Calculated properties

| formula | symmetry | case | method | remark | result |
|---|---|---|---|---|---|
| amorphous SiO2 with 4.1 OH per nm² | - | band of the bend of OH bonded to Si (mixed with the Si-O stretch of OH bonded to Si; the 2nd highest in wavenumber of 3 such; one mode per cell) at the reacting site before the step O-H* + (O)2Hf(NEtMe)2* → (O)3Hf(NEtMe)* + HNEtMe (earlier: Hf(NEtMe)4 binds at O-H and loses NEtMe as HNEtMe, then the grafted group loses NEtMe as HNEtMe to another O-H), 1.5 nm² cell | GGA-PBEsol | such values missed their lab check in r2SCAN+rVV10; one small patch, and a learned potential made the glass | harmonic wavenumber 1062 cm-1 |
| β-Si3N4(0001) with surface densities of 6.0 nm⁻² for NH2 and 6.0 nm⁻² for NH | - | band of the symmetric stretch of H bonded to two B (one mode per cell) at the reacting site after the step N-H* + B2H6 → N-B2H5* + H2, 1.5 nm² surface cell | rev-vdW-DF2 | such values missed their lab check in r2SCAN+rVV10; the product may have lower forms | harmonic wavenumber 1961 cm-1 |
| hexagonal La2O3 | P-3m1 | Si on La's site next to interstitial H, charge +2, C1 but nearly Cs symmetry, local vibrational mode: the 2nd highest of 7 | PBEsol at r2SCAN's lattice | its lab check passed, but had no case like this; may depend on the cell's size and k-points | harmonic wavenumber 881 cm-1 |
| amorphous HfO2 with 6.7 OH per nm² | - | band of the O-H stretch of OH bonded to two Hf (2 modes per cell) at the reacting site before the step O-H* + MoO2Cl2 → O-MoO2Cl* + HCl, 1.2 nm² cell | GGA-PBEsol | such values missed their lab check in r2SCAN+rVV10; one small patch, and a learned potential made the glass | harmonic wavenumber (intensity-weighted mean) 3697 cm-1 |